compound, space group, case, theory, remark, result
NiSi (nickel monosilicide), Pnma, "interstitial H paired with Pt substituting for Ni, MnP type structure, 96-site supercell", PBEsol on rescaled r2SCAN geometries, not checked against measurements, Eb of the most stable configuration found (Eb > 0 for attraction) 0.019 eV
Ru (ruthenium metal), P6₃/mmc, "complex of an interstitial C atom and a substitutional S_Ru defect, 96-site supercell", RPBE on rescaled r2SCAN geometries, "not checked against measurements; the interaction reaches far, so further shells and periodic images may matter", Eb of the most stable configuration found (Eb > 0 for attraction) 0.462 eV
Mo (molybdenum), Im3̄m, "defect pair of ruthenium and off-center fluorine, each replacing one molybdenum atom,, 108-site supercell", r2SCAN, this method missed its lab check on indium's pairs in Cu and Ag; may include binding to the vacancy beside F, Eb of the most stable configuration found (Eb > 0 for attraction) 0.423 eV
"isolated Pb atom on defective free-standing ML 1T-ZrS₂ (one V_S, upper S sublayer)", -, -, rev-vdW-DF2 on r2SCAN+rVV10 geometries, the same calculation in r2SCAN+rVV10 missed its lab check, "−ΔE_ads at the most stable site, relative to the free atom 3.01 eV; saddle-point energy for permeation relative to the free atom 0.56 eV; energy of the most strongly bound site measured from the adatom state on the pristine sheet -0.43 eV; energy relative to an adatom on the pristine sheet at the transition state for passing through 3.15 eV"
"Ca single atom + V_Se(top) + V_Se(bottom), nearest pair, in free-standing 1T-PtSe₂ monolayer", -, -, r2SCAN+rVV10, this method missed its lab check, "−ΔE_ads at the most stable site, relative to the free atom 5.11 eV; saddle-point energy for permeation relative to the free atom -3.77 eV; adsorption energy at the most stable site relative to bulk Ca, negative if more stable than the bulk -2.88 eV; transition-state energy for passing through the sheet, relative to bulk Ca -1.54 eV; energy of the most strongly bound site measured from the adatom state on the pristine sheet -2.21 eV; energy relative to an adatom on the pristine sheet at the transition state for passing through -0.87 eV"
"graphene (free-standing) with a six-atom, single-ring hole whose 6 rim atoms each bear one H, plus one C atom", -, -, rev-vdW-DF2 on r2SCAN+rVV10 geometries, barely checked against measurements; a lower site may be missing; a lower state that displaces an atom of the sheet isn't counted, "energy required to remove the atom from its most stable site to the free-atom state 4.01 eV; ΔE_trap at the deepest site (relative to a pristine-sheet adatom, negative if trapped) -2.68 eV"
Rh, Fm-3m, "Cu-O pair (Cu on Rh's site and interstitial O), 108-site supercell, 3.17 Å apart, sharing 2 host neighbours, O beside 4 Rh", PBEsol on rescaled r2SCAN geometries, not checked against measurements, binding energy (positive for attraction) 0.050 eV
one Al atom on free-standing pristine monolayer 1T-PtS2, -, -, r2SCAN+rVV10, "this method missed its lab check; at its deepest site the atom has taken the place of one Pt, which it pushed off", "−ΔE_ads at the most stable site, relative to the free atom 4.61 eV; adsorption energy at the most stable site relative to bulk Al, negative if more stable than the bulk -0.87 eV"
"Hf single atom + V_Se(top) + V_Se(bottom), nearest pair, in free-standing 1T-HfSe₂ monolayer", -, -, r2SCAN+rVV10, this method missed its lab check; the empty opening is metastable, "−ΔE_ads at the most stable site, relative to the free atom 5.21 eV; saddle-point energy for permeation relative to the free atom -4.04 eV; adsorption energy at the most stable site relative to bulk Hf, negative if more stable than the bulk 1.47 eV; transition-state energy for passing through the sheet, relative to bulk Hf 2.65 eV; energy of the most strongly bound site measured from the adatom state on the pristine sheet -0.71 eV; energy relative to an adatom on the pristine sheet at the transition state for passing through 0.47 eV"
"lone V atom on a free-standing 1H-MoS₂ sheet, one layer thick, with Re substituting for one Mo", -, -, RPBE on r2SCAN+rVV10 geometries, the same calculation in r2SCAN+rVV10 missed its lab check; a lower state that displaces an atom of the sheet isn't counted, "−ΔE_ads at the most stable site, relative to the free atom 3.08 eV; energy of the most strongly bound site measured from the adatom state on the pristine sheet -1.06 eV"
one P atom on suspended 1H-WS₂ monolayer with a closest-spaced top–bottom pair of S vacancies, -, -, HSE06-D3(BJ) on r2SCAN+rVV10 geometries, barely checked against measurements, "energy required to remove the atom from its most stable site to the free-atom state 5.00 eV; ΔE_trap at the deepest site (relative to a pristine-sheet adatom, negative if trapped) -4.32 eV"
one Ga atom on free-standing pristine monolayer 1T-SnS2, -, -, r2SCAN+rVV10, this method missed its lab check; a lower state that displaces an atom of the sheet isn't counted, "−ΔE_ads at the most stable site, relative to the free atom 2.25 eV; adsorption energy at the most stable site relative to bulk Ga, negative if more stable than the bulk 0.78 eV"
"isolated Zr atom on defective free-standing ML 1T-HfS₂ (one V_S, upper S sublayer)", -, -, rev-vdW-DF2 on r2SCAN+rVV10 geometries, the same calculation in r2SCAN+rVV10 missed its lab check; a site away from the opening is lower, "−ΔE_ads at the most stable site, relative to the free atom 5.73 eV; energy of the most strongly bound site measured from the adatom state on the pristine sheet -0.34 eV"
one Nb atom on defect-free freestanding single-layer 1T-HfSe₂, -, -, rev-vdW-DF2 on r2SCAN+rVV10 geometries, the same calculation in r2SCAN+rVV10 missed its lab check; may not be converged, "−ΔE_ads at the most stable site, relative to the free atom 4.94 eV; saddle-point energy for permeation relative to the free atom -3.28 eV"
single Re atom on freestanding 1H-NbS₂ monolayer with one S vacancy in the top S layer, -, -, RPBE on rev-vdW-DF2 geometries, the same calculation in r2SCAN+rVV10 missed its lab check, "−ΔE_ads at the most stable site, relative to the free atom 4.83 eV; saddle-point energy for permeation relative to the free atom -3.11 eV; energy of the most strongly bound site measured from the adatom state on the pristine sheet 0.78 eV; energy relative to an adatom on the pristine sheet at the transition state for passing through 2.51 eV"
one Cl atom on suspended single-layer hexagonal BN containing a one-ring (six-atom) vacancy with 6 edge atoms each passivated by a single H, -, -, RPBE-D3(0) on r2SCAN+rVV10 geometries, barely checked against measurements, "energy required to remove the atom from its most stable site to the free-atom state 0.83 eV; energy relative to ½ Cl₂, at its deepest site 0.47 eV; ΔE_trap at the deepest site (relative to a pristine-sheet adatom, negative if trapped) -0.21 eV"
Ir (iridium), Fm3̄m, "interstitial N paired with Mn substituting for Ir, 108-site supercell, 3.22 Å apart, sharing 2 host neighbours, N beside 4 Ir", r2SCAN, not checked against measurements, binding energy (positive for attraction) 0.037 eV
Cu (copper), Fm3̄m, "substitutional Co-Ti pair (both on Cu sites), 108-site supercell, 3.60 Å apart, on lattice sites 3.57 Å apart, sharing 4 host neighbours", RPBE on rescaled r2SCAN geometries, the same calculation in r2SCAN missed its lab check on indium's pairs in Cu and Ag, binding energy (positive for attraction) 0.045 eV
one Se atom on free-standing monolayer h-BN with a four-atom hole (one N and its three neighbours) whose 6 rim atoms each carry one H, -, -, rev-vdW-DF2 on r2SCAN+rVV10 geometries, barely checked against measurements, "energy required to remove the atom from its most stable site to the free-atom state 0.92 eV; ΔE_trap at the deepest site (relative to a pristine-sheet adatom, negative if trapped) -0.25 eV"
single Br atom on free-standing 1L h-BN with a single B vacancy rimmed by 3 substitutional O atoms, -, -, rev-vdW-DF2 on r2SCAN+rVV10 geometries, barely checked against measurements, "energy required to remove the atom from its most stable site to the free-atom state 0.58 eV; energy relative to ½ Br₂, at its deepest site 0.66 eV; ΔE_trap at the deepest site (relative to a pristine-sheet adatom, negative if trapped) 0.01 eV"
one Cl atom on free-standing graphene with one O_4V_2 centre (a divacancy whose 4 rim atoms are O), -, -, RPBE-D3(0) on r2SCAN+rVV10 geometries, barely checked against measurements, "energy required to remove the atom from its most stable site to the free-atom state 1.65 eV; energy relative to ½ Cl₂, at its deepest site -0.35 eV; ΔE_trap at the deepest site (relative to a pristine-sheet adatom, negative if trapped) -0.66 eV"
one Pb adatom on free-standing 1L 1H-MoS₂ with one substitutional Nb (Nb_Mo), -, -, HSE06+rVV10 on r2SCAN+rVV10 geometries, the same calculation in r2SCAN+rVV10 missed its lab check, "−ΔE_ads at the most stable site, relative to the free atom 2.82 eV; saddle-point energy for permeation relative to the free atom 4.23 eV; energy of the most strongly bound site measured from the adatom state on the pristine sheet -1.72 eV; energy relative to an adatom on the pristine sheet at the transition state for passing through 5.34 eV"
one Cd atom on free-standing monolayer 1H-WSe2 with a vacancy of one W and all its six Se neighbours, -, -, HSE06+rVV10 on r2SCAN+rVV10 geometries, the same calculation in r2SCAN+rVV10 missed its lab check; the empty opening is metastable, "−ΔE_ads at the most stable site, relative to the free atom 3.82 eV; energy of the most strongly bound site measured from the adatom state on the pristine sheet -3.58 eV"
one In atom on free-standing graphene with a single C vacancy under 2% biaxial tensile strain, -, -, HSE06+rVV10 on r2SCAN+rVV10 geometries, the same calculation in r2SCAN+rVV10 missed its lab check, "−ΔE_ads at the most stable site, relative to the free atom 3.04 eV; saddle-point energy for permeation relative to the free atom -0.60 eV; energy of the most strongly bound site measured from the adatom state on the pristine sheet -1.91 eV; energy relative to an adatom on the pristine sheet at the transition state for passing through 0.52 eV"
"one B atom + pristine 1L-WS₂ (1H phase, no substrate)", -, -, rev-vdW-DF2 on r2SCAN+rVV10 geometries, barely checked against measurements; a lower state that displaces an atom of the sheet isn't counted, energy required to remove the atom from its most stable site to the free-atom state 2.03 eV
one W atom on defect-free freestanding single-layer 1T-PtSe₂, -, -, rev-vdW-DF2 on r2SCAN+rVV10 geometries, "the same calculation in r2SCAN+rVV10 missed its lab check; may not be converged; at its deepest site the atom has taken the place of one Pt, which it pushed off", "−ΔE_ads at the most stable site, relative to the free atom 6.01 eV"
one Ga atom on free-standing monolayer 1H-MoS2 with three empty S columns about one ring, -, -, HSE06+rVV10 on r2SCAN+rVV10 geometries, the same calculation in r2SCAN+rVV10 missed its lab check, "−ΔE_ads at the most stable site, relative to the free atom 3.79 eV; saddle-point energy for permeation relative to the free atom -2.88 eV; energy of the most strongly bound site measured from the adatom state on the pristine sheet -2.28 eV; energy relative to an adatom on the pristine sheet at the transition state for passing through -1.37 eV"
"Li adatom on freestanding 1H-MoS₂ (monolayer, ε = 6% biaxial tension) with one S vacancy on each side, nearest to each other", -, -, HSE06+rVV10 on r2SCAN+rVV10 geometries, the same calculation in r2SCAN+rVV10 missed its lab check, "−ΔE_ads at the most stable site, relative to the free atom 3.44 eV; saddle-point energy for permeation relative to the free atom -3.44 eV; energy of the most strongly bound site measured from the adatom state on the pristine sheet -0.45 eV; energy relative to an adatom on the pristine sheet at the transition state for passing through -0.45 eV"
Sr adatom on free-standing 1H-MoTe₂ monolayer with a Mo monovacancy, -, -, RPBE on r2SCAN+rVV10 geometries, the same calculation in r2SCAN+rVV10 missed its lab check, "−ΔE_ads at the most stable site, relative to the free atom 3.06 eV; saddle-point energy for permeation relative to the free atom -0.90 eV; energy of the most strongly bound site measured from the adatom state on the pristine sheet -2.64 eV; energy relative to an adatom on the pristine sheet at the transition state for passing through -0.48 eV"
Co (cobalt), Fm3̄m, "pair of nitrogen interstitials, 108-site supercell, 3.66 Å apart, sharing 1 host neighbour, each N beside 6 Co", PBEsol on rescaled r2SCAN geometries, not checked against measurements, binding energy (positive for attraction) -0.160 eV
one Y adatom on free-standing 1L 1H-MoS₂ with one substitutional Re (Re_Mo), -, -, r2SCAN+rVV10, this method missed its lab check; a lower state that displaces an atom of the sheet isn't counted, "−ΔE_ads at the most stable site, relative to the free atom 3.26 eV; adsorption energy at the most stable site relative to bulk Y, negative if more stable than the bulk 1.08 eV; energy of the most strongly bound site measured from the adatom state on the pristine sheet -0.62 eV"
"one Sc atom on free-standing monolayer h-BN with a 21.8° tilt boundary of pentagons and heptagons, with N-N bonds", -, -, RPBE on r2SCAN+rVV10 geometries, the same calculation in r2SCAN+rVV10 missed its lab check, "−ΔE_ads at the most stable site, relative to the free atom 3.34 eV; energy of the most strongly bound site measured from the adatom state on the pristine sheet -3.40 eV"